Computed values

Formula, Case, Method, Remark, Result
CNH_ads on cobalt (0001), -, r²SCAN+rVV10//rev-vdW-DF2, the same calculation in rev-vdW-DF2 missed its lab check, "formation energy (gas-phase references: CH4, NH3, H2) 2.19 eV"
CHCCHCC_ads on molybdenum (110), -, optB88-vdW//rev-vdW-DF2, the same calculation in rev-vdW-DF2 missed its lab check, formation energy ΔEf with respect to gaseous CH4 and H2 4.24 eV
Al(acac)(CH3) adsorbed on Al-terminated θ-CuAl2(001) precovered with 10.9 O per nm², "1.46 nm² cell, acac: acetylacetonate", rev-vdW-DF2, this method missed its lab check on clean surfaces; the surface itself rearranges; the layer rearranges into a lower form than its reference; the layer has a lower arrangement that the search missed; may include a further rebuilding of the surface, "energy of formation from Al(s), CH4(g), H2O(g) and H2(g) 2.36 eV"
interstitial O2 molecule in 1:3:6 amorphous In-Ga-Zn oxide (ratio In:Ga:Zn), "site adjoining a void, optimized at q = 0 to O2 of spin multiplicity 3, one O with a 2.43 Å bond to Zn, the other with no M–O bond, εF at the CBM, chemical potential from O2 gas", HISS, "a learned potential made the glass; not checked against measurements, and a related check on crystals missed; without dispersion; one site in one model", formation energy at charge 0 0.94 eV; formation energy at charge -1 -0.47 eV; formation energy at charge -2 -1.40 eV
one N atom replacing one O atom in amorphous In-Ga-Zn oxide (In:Ga:Zn atomic ratio 4:1:1), "fourfold oxygen site, In–O bonds of 2.05, 2.18, 2.26 and 2.46 Å before substitution, εF at the CBM, ½N2 and ½O2 as references", DD-PBE0, "a learned potential made the glass; not checked against measurements, and a related check on crystals missed; one site in one model", formation energy at charge +1 5.53 eV; formation energy at charge -1 4.15 eV
interstitial O2 molecule in 2:1:3 amorphous In-Ga-Zn oxide (ratio In:Ga:Zn), "at a site beside a void where it rests at charge 0 as a triplet O2 molecule, with O bonded to Zn at 2.29 Å, and O bonded to In at 2.55 Å, Fermi level at the conduction band minimum, against O2 gas", HSE06 (relaxed in HSE06), "a learned potential made the glass; not checked against measurements, and a related check on crystals missed; without dispersion; one site in one model", formation energy at charge 0 2.55 eV; formation energy at charge -1 1.42 eV
substitutional N at the O site in low-density amorphous InGaZnO4 (ρ = 5.53 g/cm³), "O site, originally CN = 3 with r(O–Zn) = 1.84, 1.87 Å and r(O–In) = 2.11 Å, EC − EF = 0, w.r.t. ½N2 and ½O2", DD-PBE0, "a learned potential made the glass; not checked against measurements, and a related check on crystals missed; a single hole may be bound too weakly; one site in one model; may include the glass's own relaxation", formation energy at charge 0 4.41 eV
star-C4 adsorbed on Si-terminated TaSi2(10-12), star-C4: three bare carbon atoms around a fourth, r²SCAN+rVV10//rev-vdW-DF2, the same calculation in rev-vdW-DF2 missed its lab check, formation energy ΔEf with respect to gaseous CH4 and H2 6.55 eV
Ni(CH2CHCH2)(CH2CCH2) adsorbed on Si-terminated NiSi2(111), -, RPBE//rev-vdW-DF2, the same calculation in rev-vdW-DF2 missed its lab check, "reaction energy of formation from solid nickel, gaseous CH4 and gaseous H2 6.73 eV"
Ti(cyclo[CCHCHCHCH])Cp adsorbed on Si-terminated C54-TiSi2(111), -, r²SCAN+rVV10//rev-vdW-DF2, the same calculation in rev-vdW-DF2 missed its lab check, "reaction energy of formation from solid titanium, gaseous CH4 and gaseous H2 10.13 eV"
interstitial F in amorphous In-Ga oxide (In:Ga = 1:2), "at a site where it rests at charge -1 as a fluoride ion, with F bonded to Ga at 1.91 Å, Ga at 2.29 Å, Fermi level at the conduction band minimum, against ½F2", HISS, a learned potential made the glass; not checked against measurements; one site in one model, formation energy at charge -1 -3.96 eV
CH3O on the (111) surface of rhodium precovered with 9.9 CO species per nm², supercell area of 1.01 nm², RPBE//rev-vdW-DF2, the same calculation in rev-vdW-DF2 missed its lab check on clean surfaces, "formation energy (gas-phase references: CH4, H2O, H2) 2.49 eV; adsorption energy difference from the bare surface (positive if weaker) 0.81 eV"